{"compound": "ordered Mg0.875Cd0.0625Zn0.0625O", "space_group": "Pmmm", "system": "holes in the valence band", "method": "HSE06 + spin-orbit coupling", "Seebeck coefficient S at T = 300 K and doping concentration 1e+18 cm⁻³ [μV/K]": 525, "Seebeck coefficient S at T = 300 K and doping concentration 1e+19 cm⁻³ [μV/K]": 327, "Seebeck coefficient S at T = 300 K and doping concentration 1e+20 cm⁻³ [μV/K]": 132, "Seebeck coefficient S at T = 300 K and doping concentration 1e+21 cm⁻³ [μV/K]": 15}
{"compound": "LaY15O24", "space_group": "C2", "system": "holes in the valence band", "method": "HSE06 + spin-orbit coupling", "remark": "The holes are so heavy that they may hop rather than move in bands, which the calculation assumes", "Seebeck coefficient S at T = 300 K and doping concentration 1e+18 cm⁻³ [μV/K]": 725, "Seebeck coefficient S at T = 300 K and doping concentration 1e+19 cm⁻³ [μV/K]": 527, "Seebeck coefficient S at T = 300 K and doping concentration 1e+20 cm⁻³ [μV/K]": 329, "Seebeck coefficient S at T = 300 K and doping concentration 1e+21 cm⁻³ [μV/K]": 138}
{"compound": "Ca2Bi2O7", "space_group": "Imma", "system": "holes", "method": "r²SCAN + spin-orbit coupling", "remark": "The undoped crystal's own electrons and holes change the coefficient by 10 μV/K or more up to 10¹⁹ per cm³ at 900 K, and the second set's often at heavier doping and lower temperature too. Those values, of which some even have their sign reversed, hang on the gap, and on giving electrons and holes the same relaxation time. r2SCAN usually makes a gap too narrow. HSE06 gives these bands a gap of 1.93 eV", "Seebeck coefficient S at T = 300 K and doping concentration 1e+18 cm⁻³ [μV/K]": 739, "Seebeck coefficient S at T = 300 K and doping concentration 1e+19 cm⁻³ [μV/K]": 541, "Seebeck coefficient S at T = 300 K and doping concentration 1e+20 cm⁻³ [μV/K]": 344, "Seebeck coefficient S at T = 300 K and doping concentration 1e+21 cm⁻³ [μV/K]": 159}
{"compound": "SrLaAlS4", "space_group": "P21/m", "system": "holes in the valence band", "method": "r²SCAN + spin-orbit coupling", "Seebeck coefficient S at T = 300 K and doping concentration 1e+18 cm⁻³ [μV/K]": 558, "Seebeck coefficient S at T = 300 K and doping concentration 1e+19 cm⁻³ [μV/K]": 361, "Seebeck coefficient S at T = 300 K and doping concentration 1e+20 cm⁻³ [μV/K]": 176, "Seebeck coefficient S at T = 300 K and doping concentration 1e+21 cm⁻³ [μV/K]": 33}
{"compound": "BiAlO3", "space_group": "R3m", "system": "holes in the valence band", "method": "HSE06 + spin-orbit coupling", "Seebeck coefficient S at T = 300 K and doping concentration 1e+18 cm⁻³ [μV/K]": 612, "Seebeck coefficient S at T = 300 K and doping concentration 1e+19 cm⁻³ [μV/K]": 417, "Seebeck coefficient S at T = 300 K and doping concentration 1e+20 cm⁻³ [μV/K]": 248, "Seebeck coefficient S at T = 300 K and doping concentration 1e+21 cm⁻³ [μV/K]": 125}
{"compound": "HoPdBi", "space_group": "F-43m", "system": "holes in the valence band", "method": "r²SCAN + spin-orbit coupling", "remark": "The undoped crystal's own electrons and holes change the coefficient by 10 μV/K or more up to 10¹⁹ per cm³ at 300 K, up to 10²⁰ at 600 K and up to 10²⁰ at 900 K, and the second set's often at heavier doping and lower temperature too. Those values, of which some even have their sign reversed, hang on the gap, and on giving electrons and holes the same relaxation time. In the DFT code and without spin-orbit coupling, HSE06 gives these bands a gap of 0.15 eV", "Seebeck coefficient S at T = 300 K and doping concentration 1e+18 cm⁻³ [μV/K]": -18, "Seebeck coefficient S at T = 300 K and doping concentration 1e+19 cm⁻³ [μV/K]": 103, "Seebeck coefficient S at T = 300 K and doping concentration 1e+20 cm⁻³ [μV/K]": 64}
{"compound": "sodium trithiocarbonate", "space_group": "C2/c", "system": "mobile electrons", "method": "HSE06 + spin-orbit coupling", "Seebeck coefficient S at T = 300 K and doping concentration 1e+18 cm⁻³ [μV/K]": -551, "Seebeck coefficient S at T = 300 K and doping concentration 1e+19 cm⁻³ [μV/K]": -354, "Seebeck coefficient S at T = 300 K and doping concentration 1e+20 cm⁻³ [μV/K]": -170, "Seebeck coefficient S at T = 300 K and doping concentration 1e+21 cm⁻³ [μV/K]": -43}
{"compound": "TiGeO4", "space_group": "Cmmm", "system": "holes in the valence band", "method": "HSE06 + spin-orbit coupling", "Seebeck coefficient S at T = 300 K and doping concentration 1e+18 cm⁻³ [μV/K]": 559, "Seebeck coefficient S at T = 300 K and doping concentration 1e+19 cm⁻³ [μV/K]": 362, "Seebeck coefficient S at T = 300 K and doping concentration 1e+20 cm⁻³ [μV/K]": 176, "Seebeck coefficient S at T = 300 K and doping concentration 1e+21 cm⁻³ [μV/K]": 51}
{"compound": "calcium chromate", "space_group": "Cmcm", "system": "mobile electrons", "method": "HSE06 + spin-orbit coupling", "Seebeck coefficient S at T = 300 K and doping concentration 1e+18 cm⁻³ [μV/K]": -724, "Seebeck coefficient S at T = 300 K and doping concentration 1e+19 cm⁻³ [μV/K]": -526, "Seebeck coefficient S at T = 300 K and doping concentration 1e+20 cm⁻³ [μV/K]": -334, "Seebeck coefficient S at T = 300 K and doping concentration 1e+21 cm⁻³ [μV/K]": -176}
{"compound": "Ca2ZnWN4", "space_group": "Pmn21", "system": "mobile electrons", "method": "r²SCAN + spin-orbit coupling", "Seebeck coefficient S at T = 300 K and doping concentration 1e+18 cm⁻³ [μV/K]": -618, "Seebeck coefficient S at T = 300 K and doping concentration 1e+19 cm⁻³ [μV/K]": -419, "Seebeck coefficient S at T = 300 K and doping concentration 1e+20 cm⁻³ [μV/K]": -223, "Seebeck coefficient S at T = 300 K and doping concentration 1e+21 cm⁻³ [μV/K]": -52}
{"compound": "sodium octafluoroprotactinate(V)", "space_group": "I4/mmm", "system": "holes in the valence band", "method": "r²SCAN + spin-orbit coupling", "Seebeck coefficient S at T = 300 K and doping concentration 1e+18 cm⁻³ [μV/K]": 717, "Seebeck coefficient S at T = 300 K and doping concentration 1e+19 cm⁻³ [μV/K]": 519, "Seebeck coefficient S at T = 300 K and doping concentration 1e+20 cm⁻³ [μV/K]": 325, "Seebeck coefficient S at T = 300 K and doping concentration 1e+21 cm⁻³ [μV/K]": 152}
{"compound": "ordered AgIn0.5Ga0.5TeSe", "space_group": "C2", "system": "holes in the valence band", "method": "r²SCAN + spin-orbit coupling", "remark": "The undoped crystal's own electrons and holes change the coefficient by 10 μV/K or more up to 10¹⁸ per cm³ at 600 K and up to 10¹⁹ at 900 K, and the second set's often at heavier doping and lower temperature too. Those values, of which some even have their sign reversed, hang on the gap, and on giving electrons and holes the same relaxation time. r2SCAN usually makes a gap too narrow. HSE06 gives these bands a gap of 0.99 eV", "Seebeck coefficient S at T = 300 K and doping concentration 1e+18 cm⁻³ [μV/K]": 456, "Seebeck coefficient S at T = 300 K and doping concentration 1e+19 cm⁻³ [μV/K]": 274, "Seebeck coefficient S at T = 300 K and doping concentration 1e+20 cm⁻³ [μV/K]": 130, "Seebeck coefficient S at T = 300 K and doping concentration 1e+21 cm⁻³ [μV/K]": 43}
{"compound": "GeNb2O6", "space_group": "C2/c", "system": "holes in the valence band", "method": "HSE06 + spin-orbit coupling", "Seebeck coefficient S at T = 300 K and doping concentration 1e+18 cm⁻³ [μV/K]": 617, "Seebeck coefficient S at T = 300 K and doping concentration 1e+19 cm⁻³ [μV/K]": 418, "Seebeck coefficient S at T = 300 K and doping concentration 1e+20 cm⁻³ [μV/K]": 224, "Seebeck coefficient S at T = 300 K and doping concentration 1e+21 cm⁻³ [μV/K]": 63}
{"compound": "LaZnSbO", "space_group": "P4/nmm", "system": "mobile electrons", "method": "r²SCAN + spin-orbit coupling", "remark": "The undoped crystal's own electrons and holes change the coefficient by 10 μV/K or more up to 10¹⁹ per cm³ at 300 K, up to 10¹⁹ at 600 K and up to 10²⁰ at 900 K, and the second set's often at heavier doping and lower temperature too. Those values hang on the gap, and on giving electrons and holes the same relaxation time. r2SCAN can close a real gap. HSE06 gives these bands a gap of 0.36 eV", "Seebeck coefficient S at T = 300 K and doping concentration 1e+18 cm⁻³ [μV/K]": -65, "Seebeck coefficient S at T = 300 K and doping concentration 1e+19 cm⁻³ [μV/K]": -124, "Seebeck coefficient S at T = 300 K and doping concentration 1e+20 cm⁻³ [μV/K]": -41}
{"compound": "TmAuSn", "space_group": "F-43m", "system": "holes in the valence band", "method": "HSE", "Seebeck coefficient S at T = 300 K and doping concentration 1e+18 cm⁻³ [μV/K]": 218, "Seebeck coefficient S at T = 300 K and doping concentration 1e+19 cm⁻³ [μV/K]": 286, "Seebeck coefficient S at T = 300 K and doping concentration 1e+20 cm⁻³ [μV/K]": 116, "Seebeck coefficient S at T = 300 K and doping concentration 1e+21 cm⁻³ [μV/K]": 27}
{"compound": "BaSr2(PO4)2", "space_group": "R-3m", "system": "mobile electrons", "method": "HSE06 + spin-orbit coupling", "Seebeck coefficient S at T = 300 K and doping concentration 1e+18 cm⁻³ [μV/K]": -395, "Seebeck coefficient S at T = 300 K and doping concentration 1e+19 cm⁻³ [μV/K]": -210, "Seebeck coefficient S at T = 300 K and doping concentration 1e+20 cm⁻³ [μV/K]": -115, "Seebeck coefficient S at T = 300 K and doping concentration 1e+21 cm⁻³ [μV/K]": -54}
{"compound": "Cd2P3Cl", "space_group": "C2/c", "system": "mobile electrons", "method": "HSE06 + spin-orbit coupling", "Seebeck coefficient S at T = 300 K and doping concentration 1e+18 cm⁻³ [μV/K]": -424, "Seebeck coefficient S at T = 300 K and doping concentration 1e+19 cm⁻³ [μV/K]": -232, "Seebeck coefficient S at T = 300 K and doping concentration 1e+20 cm⁻³ [μV/K]": -82, "Seebeck coefficient S at T = 300 K and doping concentration 1e+21 cm⁻³ [μV/K]": -16}
{"compound": "Hf3GeO8", "space_group": "P-43m", "system": "mobile electrons", "method": "r²SCAN + spin-orbit coupling", "Seebeck coefficient S at T = 300 K and doping concentration 1e+18 cm⁻³ [μV/K]": -617, "Seebeck coefficient S at T = 300 K and doping concentration 1e+19 cm⁻³ [μV/K]": -419, "Seebeck coefficient S at T = 300 K and doping concentration 1e+20 cm⁻³ [μV/K]": -228, "Seebeck coefficient S at T = 300 K and doping concentration 1e+21 cm⁻³ [μV/K]": -78}
{"compound": "Ba2YAg5S6", "space_group": "C2/m", "system": "mobile electrons", "method": "r²SCAN + spin-orbit coupling", "Seebeck coefficient S at T = 300 K and doping concentration 1e+18 cm⁻³ [μV/K]": -438, "Seebeck coefficient S at T = 300 K and doping concentration 1e+19 cm⁻³ [μV/K]": -247, "Seebeck coefficient S at T = 300 K and doping concentration 1e+20 cm⁻³ [μV/K]": -96, "Seebeck coefficient S at T = 300 K and doping concentration 1e+21 cm⁻³ [μV/K]": -17}
{"compound": "BaMg2Bi2", "space_group": "P-3m1", "system": "holes in the valence band", "method": "r²SCAN + spin-orbit coupling", "remark": "The undoped crystal's own electrons and holes change the coefficient by 10 μV/K or more up to 10¹⁸ per cm³ at 600 K and up to 10¹⁹ at 900 K, and the second set's often at heavier doping and lower temperature too. Those values hang on the gap, and on giving electrons and holes the same relaxation time. r2SCAN usually makes a gap too narrow. HSE06 gives these bands a gap of 0.50 eV", "Seebeck coefficient S at T = 300 K and doping concentration 1e+18 cm⁻³ [μV/K]": 348, "Seebeck coefficient S at T = 300 K and doping concentration 1e+19 cm⁻³ [μV/K]": 185, "Seebeck coefficient S at T = 300 K and doping concentration 1e+20 cm⁻³ [μV/K]": 66}
{"compound": "Ag2W2O7", "space_group": "P-1", "system": "electrons", "method": "HSE06 + spin-orbit coupling", "Seebeck coefficient S at T = 300 K and doping concentration 1e+18 cm⁻³ [μV/K]": -638, "Seebeck coefficient S at T = 300 K and doping concentration 1e+19 cm⁻³ [μV/K]": -439, "Seebeck coefficient S at T = 300 K and doping concentration 1e+20 cm⁻³ [μV/K]": -243, "Seebeck coefficient S at T = 300 K and doping concentration 1e+21 cm⁻³ [μV/K]": -66}
{"compound": "CsTaB2O6", "space_group": "Pmn21", "system": "electrons", "method": "HSE06 + spin-orbit coupling", "Seebeck coefficient S at T = 300 K and doping concentration 1e+18 cm⁻³ [μV/K]": -466, "Seebeck coefficient S at T = 300 K and doping concentration 1e+19 cm⁻³ [μV/K]": -273, "Seebeck coefficient S at T = 300 K and doping concentration 1e+20 cm⁻³ [μV/K]": -118, "Seebeck coefficient S at T = 300 K and doping concentration 1e+21 cm⁻³ [μV/K]": -41}
{"compound": "BaCu2SnSeS3", "space_group": "P1", "system": "holes in the valence band", "method": "HSE06 + spin-orbit coupling", "Seebeck coefficient S at T = 300 K and doping concentration 1e+18 cm⁻³ [μV/K]": 510, "Seebeck coefficient S at T = 300 K and doping concentration 1e+19 cm⁻³ [μV/K]": 316, "Seebeck coefficient S at T = 300 K and doping concentration 1e+20 cm⁻³ [μV/K]": 151, "Seebeck coefficient S at T = 300 K and doping concentration 1e+21 cm⁻³ [μV/K]": 76}
{"compound": "ordered Cd0.2Zn0.8Se", "space_group": "R3m", "system": "holes in the valence band", "method": "r²SCAN + spin-orbit coupling", "Seebeck coefficient S at T = 300 K and doping concentration 1e+18 cm⁻³ [μV/K]": 437, "Seebeck coefficient S at T = 300 K and doping concentration 1e+19 cm⁻³ [μV/K]": 241, "Seebeck coefficient S at T = 300 K and doping concentration 1e+20 cm⁻³ [μV/K]": 78, "Seebeck coefficient S at T = 300 K and doping concentration 1e+21 cm⁻³ [μV/K]": 31}
{"compound": "SrYO(BO3)", "space_group": "Pnma", "system": "mobile electrons", "method": "r²SCAN + spin-orbit coupling", "Seebeck coefficient S at T = 300 K and doping concentration 1e+18 cm⁻³ [μV/K]": -421, "Seebeck coefficient S at T = 300 K and doping concentration 1e+19 cm⁻³ [μV/K]": -230, "Seebeck coefficient S at T = 300 K and doping concentration 1e+20 cm⁻³ [μV/K]": -79, "Seebeck coefficient S at T = 300 K and doping concentration 1e+21 cm⁻³ [μV/K]": -29}
{"compound": "In2AlF9", "space_group": "P321", "system": "holes in the valence band", "method": "r²SCAN + spin-orbit coupling", "Seebeck coefficient S at T = 300 K and doping concentration 1e+18 cm⁻³ [μV/K]": 807, "Seebeck coefficient S at T = 300 K and doping concentration 1e+19 cm⁻³ [μV/K]": 609, "Seebeck coefficient S at T = 300 K and doping concentration 1e+20 cm⁻³ [μV/K]": 410, "Seebeck coefficient S at T = 300 K and doping concentration 1e+21 cm⁻³ [μV/K]": 212}
{"compound": "β-gallium(II) sulfide", "space_group": "P63/mmc", "system": "mobile electrons", "method": "r²SCAN + spin-orbit coupling", "Seebeck coefficient S at T = 300 K and doping concentration 1e+18 cm⁻³ [μV/K]": -606, "Seebeck coefficient S at T = 300 K and doping concentration 1e+19 cm⁻³ [μV/K]": -408, "Seebeck coefficient S at T = 300 K and doping concentration 1e+20 cm⁻³ [μV/K]": -217, "Seebeck coefficient S at T = 300 K and doping concentration 1e+21 cm⁻³ [μV/K]": -55}
{"compound": "Sb3AsTe6", "space_group": "P21/m", "system": "holes in the valence band", "method": "HSE06 + spin-orbit coupling", "Seebeck coefficient S at T = 300 K and doping concentration 1e+18 cm⁻³ [μV/K]": 512, "Seebeck coefficient S at T = 300 K and doping concentration 1e+19 cm⁻³ [μV/K]": 362, "Seebeck coefficient S at T = 300 K and doping concentration 1e+20 cm⁻³ [μV/K]": 170, "Seebeck coefficient S at T = 300 K and doping concentration 1e+21 cm⁻³ [μV/K]": 36}
{"compound": "Ca5(PO4)3F", "space_group": "P63/m", "system": "holes", "method": "r²SCAN + spin-orbit coupling", "remark": "The holes are so heavy that they may hop rather than move in bands, which the calculation assumes", "Seebeck coefficient S at T = 300 K and doping concentration 1e+18 cm⁻³ [μV/K]": 736, "Seebeck coefficient S at T = 300 K and doping concentration 1e+19 cm⁻³ [μV/K]": 538, "Seebeck coefficient S at T = 300 K and doping concentration 1e+20 cm⁻³ [μV/K]": 340, "Seebeck coefficient S at T = 300 K and doping concentration 1e+21 cm⁻³ [μV/K]": 150}
{"compound": "SrCuSF", "space_group": "P4/nmm", "system": "holes", "method": "r²SCAN + spin-orbit coupling", "Seebeck coefficient S at T = 300 K and doping concentration 1e+18 cm⁻³ [μV/K]": 656, "Seebeck coefficient S at T = 300 K and doping concentration 1e+19 cm⁻³ [μV/K]": 458, "Seebeck coefficient S at T = 300 K and doping concentration 1e+20 cm⁻³ [μV/K]": 263, "Seebeck coefficient S at T = 300 K and doping concentration 1e+21 cm⁻³ [μV/K]": 80}
{"compound": "BaZnTiSe4", "space_group": "P4/nbm", "system": "holes", "method": "r²SCAN + spin-orbit coupling", "Seebeck coefficient S at T = 300 K and doping concentration 1e+18 cm⁻³ [μV/K]": 552, "Seebeck coefficient S at T = 300 K and doping concentration 1e+19 cm⁻³ [μV/K]": 355, "Seebeck coefficient S at T = 300 K and doping concentration 1e+20 cm⁻³ [μV/K]": 170, "Seebeck coefficient S at T = 300 K and doping concentration 1e+21 cm⁻³ [μV/K]": 50}
{"compound": "AgGe2As3", "space_group": "Cc", "system": "mobile electrons", "method": "r²SCAN + spin-orbit coupling", "remark": "The undoped crystal's own electrons and holes change the coefficient by 10 μV/K or more up to 10²⁰ per cm³ at 300 K, up to 10²⁰ at 600 K and up to 10²⁰ at 900 K, and the second set's often at heavier doping and lower temperature too. Those values, of which some even have their sign reversed, hang on the overlap, and on giving electrons and holes the same relaxation time. r2SCAN can close a real gap. HSE06 gives these bands no gap", "Seebeck coefficient S at T = 300 K and doping concentration 1e+18 cm⁻³ [μV/K]": 17, "Seebeck coefficient S at T = 300 K and doping concentration 1e+19 cm⁻³ [μV/K]": 16, "Seebeck coefficient S at T = 300 K and doping concentration 1e+20 cm⁻³ [μV/K]": -1, "Seebeck coefficient S at T = 300 K and doping concentration 1e+21 cm⁻³ [μV/K]": -26}